First-principles data

| compound | system | theory | remark | result |
|---|---|---|---|---|
| bare TiN(100) surface | reaction Ir(acac)3 → IrC5H7O2* + C5H7O2* + C5H7O2* (in which further bonds part too; Ir(acac)3 = tris(acetylacetonato)iridium), 1.78 nm² cell, gas at 10 Pa | transition-state theory on rev-vdW-DF2//r²SCAN+rVV10 | this method missed its lab check on sticking probabilities; a structure isn't fully relaxed; the adsorbed molecule has a nearly broken bond | Arrhenius E$_a$ of the reaction from the adsorbed state at 250 °C 0.15 eV; log10 of the first-order rate constant for reaction of the adsorbed species, in s⁻¹, at 250 °C 12.6 |
| Cu(111) (clean surface) | reaction [C4H9S]* + CoCp(CO)2 → C5H5* + [C4H9S]Co(CO)2 (CoCp(CO)2 = dicarbonyl(cyclopentadienyl)cobalt) at a full inhibitor layer of butanethiol (bound by BuSH → C4H9S* + ½ H2; 6.1 per nm²), 1.48 nm² cell, gas at 10 Pa | transition-state theory on r²SCAN+rVV10 | not checked against measurements; an inhibitor lifts off the surface, over an unknown barrier; from a constrained structure, not a true saddle; its electronic state is in doubt; with estimated vibrations | Arrhenius E$_a$ of the reaction from the adsorbed state at 250 °C 3.57 eV; log10 of the forward prefactor in s⁻¹ at 250 °C, with the adsorbed state as the initial state 12.6; log10 of the first-order rate constant for reaction of the adsorbed species, in s⁻¹, at 250 °C -21.8; log10 of the reactive uptake coefficient at 250 °C -36.5 |
| W(110) (clean surface) | reaction Hf(NEtMe)4 → C12H31HfN4* + H* (by C-H scission; Hf(NEtMe)4 = tetrakis(ethylmethylamido)hafnium) at a full inhibitor layer of butanethiol (bound by BuSH → C4H9S* + ½ H2; 6.1 per nm²), less one molecule per cell,, 1.48 nm² cell, gas at 10 Pa | transition-state theory on r²SCAN+rVV10 | not checked against measurements; a higher saddle may lie on the way; the reference layer relaxed to a lower form; with estimated vibrations | Arrhenius E$_a$ of the reaction from the adsorbed state at 250 °C 2.13 eV; log10 of the forward prefactor in s⁻¹ at 250 °C, with the adsorbed state as the initial state 9.4; log10 of the first-order rate constant for reaction of the adsorbed species, in s⁻¹, at 250 °C -11.2; base-10 logarithm of the reverse rate coefficient in s⁻¹ at 250 °C 7.7; log10 of the reactive uptake coefficient at 250 °C -25.8 |
| amorphous HfO2 with 6.7 OH per nm² | reaction O-H* + SiH3Cl → O-SiH3* + HCl, 1.19 nm² cell, gas at 10 Pa | transition-state theory on rev-vdW-DF2//r²SCAN+rVV10 | this method missed its lab check on sticking probabilities; a lower path may exist; one patch of a glass that a learned potential made; other bonds change too | Arrhenius E$_a$ of the reaction from the adsorbed state at 250 °C 0.86 eV; log10 of the first-order rate constant for reaction of the adsorbed species, in s⁻¹, at 250 °C 4.9; base-10 logarithm of the reverse rate coefficient in s⁻¹ at 250 °C 4.0; log10 of the reactive uptake coefficient at 250 °C -8.2 |
| H/Ru(0001) (θ = 1 ML, fcc hollows) | reaction Hf(NMe2)4 → C8H23HfN4* + H* (by C-H scission; Hf(NMe2)4 = tetrakis(dimethylamido)hafnium), 1.01 nm² cell, gas at 10 Pa | transition-state theory on r²SCAN+rVV10 | this method missed its lab check on sticking probabilities; another reaction may be faster; from a constrained structure, not a true saddle; with estimated vibrations | Arrhenius E$_a$ of the reaction from the adsorbed state at 250 °C 1.11 eV; log10 of the forward prefactor in s⁻¹ at 250 °C, with the adsorbed state as the initial state 13.9; log10 of the first-order rate constant for reaction of the adsorbed species, in s⁻¹, at 250 °C 3.2; base-10 logarithm of the reverse rate coefficient in s⁻¹ at 250 °C 11.7; log10 of the reactive uptake coefficient at 250 °C -6.7 |
| amorphous Si$_3$N$_4$, surface groups: 4.3 NH$_2$/nm² + 4.3 NH/nm² | reaction N-H* + HfCl4 → N-HfCl3* + HCl at a full inhibitor layer of phenol (bound by phenol → C6H5O* + H*; 1.7 per nm²), less one molecule per cell,, 1.16 nm² cell, gas at 10 Pa | transition-state theory on rev-vdW-DF2//r²SCAN+rVV10 | not checked against measurements; its edge-sharing tetrahedra may be unusually reactive; one patch of a glass that a learned potential made; the slab has a lower form; with estimated vibrations | Arrhenius E$_a$ of the reaction from the adsorbed state at 250 °C 0.34 eV; log10 of the first-order rate constant for reaction of the adsorbed species, in s⁻¹, at 250 °C 9.8; log10 of the reactive uptake coefficient at 250 °C 0.0 |
| amorphous SiO$_2$ dried to 1.4 free OH per nm², with strained Si atoms exposed | reaction Mo(PhEt)2 → Mo(PhEt)* + PhEt (with further changes of bonds; Mo(PhEt)2 = bis(ethylbenzene)molybdenum), 1.45 nm² cell, gas at 10 Pa | transition-state theory on r²SCAN+rVV10 | this method missed its lab check on sticking probabilities; a lower path may exist; a spin crossing wasn't calculated; one patch of a glass that a learned potential made; other bonds change too; the path was followed in a higher electronic state; the saddle may be that of another motion; the slab has a lower form | Arrhenius E$_a$ of the reaction from the adsorbed state at 250 °C 1.16 eV; log10 of the forward prefactor in s⁻¹ at 250 °C, with the adsorbed state as the initial state 13.8; log10 of the first-order rate constant for reaction of the adsorbed species, in s⁻¹, at 250 °C 2.6; base-10 logarithm of the reverse rate coefficient in s⁻¹ at 250 °C 4.4; log10 of the reactive uptake coefficient at 250 °C -7.5 |
| Si(100)-(2×1):H with one H per dimer atom | reaction Si-H* + Mo(NtBu)2(NMe2)2 → Si-Mo(NtBu)2(NMe2)* + HNMe2 (Mo(NtBu)2(NMe2)2 = bis(tert-butylimido)bis(dimethylamido)molybdenum), 2.36 nm² cell, gas at 10 Pa | transition-state theory on ωB97M-V//r²SCAN+rVV10 | r2SCAN+rVV10 missed its lab check on sticking probabilities; a higher saddle may lie on the way | Arrhenius E$_a$ of the reaction from the adsorbed state at 250 °C 0.81 eV; log10 of the first-order rate constant for reaction of the adsorbed species, in s⁻¹, at 250 °C 5.5; log10 of the reactive uptake coefficient at 250 °C -7.0 |